DFT results

r2SCAN run on YFeRh₄Ga₂ (P4/mmm) (remark: metallic, and in good metals electrons carry most of the heat) finished: B/G ratio = 2.60, longitudinal sound velocity = 5.27 km s⁻¹, speed of sound (transverse waves) = 2.66 km s⁻¹, average elastic wave velocity vm = 2.98 km s⁻¹, TD = 360 K, theoretical minimum κL = 0.97 W/(m K)
r2SCAN run on HfPTe (Immm) finished: abs. cross section per particle volume (small sphere in water, 400–700 nm) = 9.1 μm²/μm³, abs. cross section per particle volume (small sphere in water, 700–1350 nm) = 4.4 μm²/μm³
r2SCAN run on YCuSe₂ (P3m1) finished: shortest Cu–Se bond length = 2.42 angstrom, shortest Y–Se bond length = 2.80 angstrom
r2SCAN run on Tl3B3S10 (P-1) finished: electron effective mass = 0.80 mₑ
r2SCAN+rVV10 run on Ba₂CdBiP (P2₁/m) finished: distance to the convex hull = 18 meV per atom, cohesive energy = 3.38 eV atom⁻¹, density = 5.72 g/cm^3, heat of formation with spin-orbit effects included = -0.995 eV atom⁻¹
r2SCAN run on BaYMgNbO₆ (P1) finished: formation energy = -3.26 eV atom⁻¹
HSE06 run on SrCa₂PbSe₄ (P2/m) finished: theoretical lowest direct bandgap = 2.95 eV, theoretical E_gap with SO coupling = 2.47 eV, theoretical direct band gap with SOC = 2.54 eV
r2SCAN run on Nd7VO4Se8 (Pbam) finished: Nd 5d orbital occupancy per atom = 1.4, barycentre of the filled part of the Nd 5d band referenced to the valence band edge Ev = -3.29 eV, V 3d orbital occupancy per atom = 3.3, barycentre of the filled part of the V 3d band referenced to the valence band edge Ev = -2.06 eV, O 2p orbital occupancy per atom = 4.9, barycentre of the filled part of the O 2p band referenced to the valence band edge Ev = -4.00 eV